Task: estimate the DFT-r2SCAN result for TaNbMo3 (space group C2/m).
Answer: EFG Vzz (Ta) -3.04 ×10²¹ V/m², EFG asymmetry parameter η at the Ta site 0.56, Ta NQCC (absolute value) 233 MHz, highest zero-field quadrupole resonance frequency of the Ta nuclei 48.4 MHz, EFG Vzz (Nb) -1.20 ×10²¹ V/m² and EFG asymmetry parameter η at the Nb site 0.79

Q: What does DFT-r2SCAN give for intermetallic Sr5AuZn4 (space group No. 123)?
A: The density of states at the Fermi level with spin-orbit coupling is 0.67 per eV per atom.

Task: estimate the DFT-r2SCAN result for Ti4AgN2 (titanium silver nitride) (space group No. 63).
Answer: Ti-3d N(EF) per eV per Ti atom 0.66, Ag-4d N(EF) per eV per Ag atom 0.094 and N-2p N(EF) per eV per N atom 0.054

Q: What does DFT-r2SCAN give for CsTeF5 (space group Pnma)?
A: The electron effective mass m* is 1.10 m0.

Q: What does DFT-r2SCAN give for intermetallic Sr3YMg4 (space group No. 123)?
A: The magnetic polarization J is 0.010 T and the degree of spin polarisation at the Fermi energy is -7 %.

Task: estimate the r2SCAN+U result for LiCu(SO4)(OH) (space group P21/m).
Answer: minimum hydrogen–oxygen bond distance d_min 0.97 Å, minimum sulfur–oxygen bond distance d_min 1.45 Å, minimum lithium–oxygen bond distance d_min 1.87 Å and minimum copper–oxygen bond distance d_min 1.91 Å

Task: estimate the r2SCAN+U result for InV2O6 (indium vanadium oxide) (space group No. 5).
Answer: density ρ 5.35 g cm⁻³

Q: What does r2SCAN+rVV10 give for C6H18O8P2Zn (space group No. 15)?
A: The average Bader volume of Zn is 10.8 Å3, the average Bader volume of H is 5.3 Å3, the average Bader volume of C is 9.1 Å3, the average Bader volume of P is 3.5 Å3 and the average Bader volume of O is 18.0 Å3.

Q: What does DFT-r2SCAN give for intermetallic LaCu2Ga5 (space group No. 71)?
A: The modulus of rigidity is 49.1 GPa, the E is 124 GPa, the Poisson ratio (ν) is 0.27, the density ρ is 7.30 g cm⁻³, the modulus of hydrostatic compression is 87.3 GPa and the universal anisotropy factor AU is 0.23.

Task: estimate the DFT-r2SCAN result for MnBe12 (space group I4/mmm).
Answer: second-order elastic constant C11 347 GPa, second-order elastic constant C12 -3.3 GPa, second-order elastic constant C13 16.4 GPa, second-order elastic constant C33 305 GPa, second-order elastic constant C44 111 GPa and second-order elastic constant C66 120 GPa

Q: What does DFT-r2SCAN give for Ir2SnSb (iridium tin antimonide) (space group No. 26)?
A: The minimum iridium–antimony bond distance d_min is 2.64 Å and the minimum iridium–tin bond distance d_min is 2.66 Å.

Q: What does DFT-r2SCAN give for Ac2 H3 Sb1 (space group No. 12)?
A: The energy spacing of the two uppermost valence bands is 0.01 eV.

Task: estimate the DFT-r2SCAN result for SrPt(BO3)2 (space group R-3).
Answer: electron effective mass for density of states calculations 6.1 m0, effective density of states in the conduction band at 300 K 3.8e+20 cm^-3, gap to the next-higher conduction band 0.40 eV, effective mass of a hole (m*h) 2.5 m0, hole density-of-states effective mass 8.2 m0 and valence band effective density of states Nv at 300 K 5.8e+20 cm^-3

Q: What does DFT-r2SCAN give for intermetallic Mg3Ga2 (space group No. 71)?
A: The Ga-4s N(EF) per eV per Ga atom is 0.076 and the Ga-4p N(EF) per eV per Ga atom is 0.44.

Task: estimate the DFT-r2SCAN result for Li2CuPdCl6 (lithium copper palladium chloride) (space group No. 1).
Answer: hole mass along an axis tilted 7° from [1−11] 1.4 m0, hole mass along an axis tilted 13° from [1−1−1] 8.3 m0 and hole mass along an axis tilted 14° from [110] 10 m0

Q: What does r2SCAN+U shifted to the HSE06 gap give for Na2MnGa2O6 (space group C2/m)?
A: The RI (long-wavelength limit) is 1.94, the high-frequency dielectric constant ε∞ is 3.78, the real part of the complex refractive index at 589 nm is 2.00, the optical anisotropy Δn in the long-wavelength limit is 0.191, the Δn at 589 nm is 0.220 and the Abbe value is 22.